Calculated properties

| Crystal | System | Theory | Remark | log10 of the fractional coverage of physisorbed or chemisorbed intact molecules in equilibrium with the gas at 250 °C, not counting reactions |
|---|---|---|---|---|
| non-crystalline SiO<sub>2</sub> with 4.1 surface OH groups per square nanometer | H2O adsorbed on a full inhibitor layer of pivalic acid (bound by tBuCOOH + OH* → C5H9O2* + H2O; 2.8 per nm²), supercell area 1.45 nm², p<sub>gas</sub> = 10 Pa | transition-state theory on HSE06-D3(BJ)//r2SCAN+rVV10 | r2SCAN+rVV10 missed its lab check on layers' densities and losses; one patch of a glass that a learned potential made; the slab has a lower form | -6.5 |